Calculated properties

Q: What does r²SCAN+rVV10 give for rhombohedral RbSmS₂ (space group No. 166)?
A: The density of states effective mass for electrons is 1.3 m₀, the effective density of states at the conduction band edge at 300 K is 3.9e+19 cm^-3, the energy difference between the first and second conduction bands is 2.58 eV, the hole mass is 0.90 m₀, the valence-band density-of-states effective mass is 1.8 m₀ and the N_V (300 K) is 6e+19 cm^-3.

Q: What does r2SCAN give for monoclinic Sr₂Cu₂HfS₅ (space group No. 12)?
A: The density of states effective mass for electrons is 0.70 m₀, the effective density of states at the conduction band edge at 300 K is 1.5e+19 cm^-3, the energy difference between the first and second conduction bands is 1.54 eV, the hole mass is 0.83 m₀, the valence-band density-of-states effective mass is 0.95 m₀ and the N_V (300 K) is 2.3e+19 cm^-3.

Task: estimate the r²SCAN+U+rVV10 result for monoclinic K₂MoO₃(C₂O₄)·H₂O (space group No. 14).
Answer: density of states effective mass for electrons 11 m₀, effective density of states at the conduction band edge at 300 K 8.8e+20 cm^-3, energy difference between the first and second conduction bands 0.00 eV, hole mass 34 m₀, valence-band density-of-states effective mass 19 m₀ and N_V (300 K) 2e+21 cm^-3

Task: estimate the r2SCAN result for monoclinic ordered K₀.₅Li₀.₅VO₃ (space group No. 15).
Answer: density of states effective mass for electrons 8.9 m₀, effective density of states at the conduction band edge at 300 K 6.6e+20 cm^-3, energy difference between the first and second conduction bands 0.02 eV, hole mass 10 m₀, valence-band density-of-states effective mass 11 m₀ and N_V (300 K) 9.1e+20 cm^-3

Task: estimate the r2SCAN result for monoclinic CsMgPO₄ (space group No. 14).
Answer: density of states effective mass for electrons 0.46 m₀, effective density of states at the conduction band edge at 300 K 7.9e+18 cm^-3, energy difference between the first and second conduction bands 1.24 eV, hole mass 8.0 m₀, valence-band density-of-states effective mass 8.9 m₀ and N_V (300 K) 6.7e+20 cm^-3

Q: What does r2SCAN give for rhombohedral SrCa₂TeO₆ (space group No. 148)?
A: The density of states effective mass for electrons is 0.51 m₀, the effective density of states at the conduction band edge at 300 K is 9e+18 cm^-3, the energy difference between the first and second conduction bands is 1.44 eV, the hole mass is 3.5 m₀, the valence-band density-of-states effective mass is 7.6 m₀ and the N_V (300 K) is 5.3e+20 cm^-3.

Task: estimate the r²SCAN+rVV10 result for rhombohedral Cs₃Au₃Bi₂ (space group No. 166).
Answer: density of states effective mass for electrons 0.39 m₀, effective density of states at the conduction band edge at 300 K 6.2e+18 cm^-3, energy difference between the first and second conduction bands 0.36 eV, hole mass 0.56 m₀, valence-band density-of-states effective mass 2.4 m₀ and N_V (300 K) 9.5e+19 cm^-3

Q: What does r²SCAN+rVV10 give for Tl2HgThBr6 (space group R3)?
A: The density of states effective mass for electrons is 11 m₀, the effective density of states at the conduction band edge at 300 K is 9.2e+20 cm^-3, the energy difference between the first and second conduction bands is 0.06 eV, the hole mass is 2.9 m₀, the valence-band density-of-states effective mass is 3.8 m₀ and the N_V (300 K) is 1.8e+20 cm^-3.